compound & system & functional & remark & result \\
\hline
substitutionally Hf-doped Zn$_2$SnO$_4$ (P$_{4122}$) (12.5% of Sn sites, 1.5×10²¹ cm⁻³) & neutral dopants in a periodic supercell, undoped r2SCAN lattice parameters, without SOC & HSE06 on r2SCAN geometries & not checked against measurements & dopant scattering strength for electrons 1.69 eV from the band edge at scattering vector 0.81 Å⁻¹, as rms matrix element times cell volume 46 eV Å³ \\
crystalline InGaZnO$_4$ (R3m) containing 4.9×10²⁰ cm⁻³ of substitutional Ge on 4% of the Zn positions & Ga/Zn layer-ordered crystal, periodic neutral dopants, pristine r2SCAN cell, no SOC & LAK on r2SCAN geometries & not checked against measurements & dopant scattering strength for electrons 0.80 eV from the band edge at scattering vector 0.50 Å⁻¹, as rms matrix element times cell volume 110 eV Å³ \\
bulk GaP (F-43m) in which 1.56% of the phosphorus sites are occupied by oxygen (impurity density 3.9×10²⁰ cm⁻³) & neutral dopants in a periodic supercell, undoped r2SCAN lattice parameters, without SOC & LAK on r2SCAN geometries & not checked against measurements & dopant scattering strength for electrons 0.03 eV from the band edge at scattering vector 1.15 Å⁻¹, as rms matrix element times cell volume 40 eV Å³ \\
substitutionally Hf-doped Zn$_2$SnO$_4$ (P$_{4122}$) (6.25% of Zn sites, 1.5×10²¹ cm⁻³) & ordered array of neutral impurities, 6 nearest-neighbor O, pure host's r2SCAN lattice, local symmetry 2, spin-orbit coupling neglected & r²SCAN & not checked against measurements; another form is close in energy, and other methods may prefer it & dopant scattering strength for electrons 1.69 eV from the band edge at scattering vector 0.81 Å⁻¹, as rms matrix element times cell volume 25 eV Å³ \\
InGaZnO$_4$ (space group R3m) doped with 1.4×10²¹ cm⁻³ Re on 11.1% of the In sites & Ga/Zn layer-ordered crystal, periodic neutral dopants, pristine r2SCAN cell, no SOC & HSE06 on r2SCAN geometries & not checked against measurements & dopant scattering strength for electrons 1.51 eV from the band edge at scattering vector 0.73 Å⁻¹, as rms matrix element times cell volume 37 eV Å³ \\
substitutionally W-doped Zn$_2$SnO$_4$ (P$_{4122}$) (6.25% of Zn sites, 1.5×10²¹ cm⁻³) & ordered array of neutral impurities, 6 nearest-neighbor O, pure host's r2SCAN lattice, local symmetry 2, spin-orbit coupling neglected & TASK on r2SCAN geometries & not checked against measurements & dopant scattering strength for electrons 1.69 eV from the band edge at scattering vector 0.81 Å⁻¹, as rms matrix element times cell volume 13 eV Å³ \\
wurtzite CdS (P6₃mc) with an Cl-for-S substitution of 6.25%, 1.2×10²¹ per cm³ & neutral dopant repeated periodically, cell clamped at the dopant-free r2SCAN+rVV10 lattice, SO coupling ignored & HSE06 on r2SCAN geometries & not checked against measurements & dopant scattering strength for electrons 0.85 eV from the band edge at scattering vector 0.47 Å⁻¹, as rms matrix element times cell volume 77 eV Å³ \\
rutile GeO$_2$ (P42/mnm) with Mo/(Mo+Ge) = 4.17% (1.5×10²¹ cm⁻³) & neutral dopants in a periodic supercell, undoped r2SCAN lattice parameters, without SOC & LAK on r2SCAN geometries & not checked against measurements & dopant scattering strength for electrons 1.54 eV from the band edge at scattering vector 0.73 Å⁻¹, as rms matrix element times cell volume 38 eV Å³ \\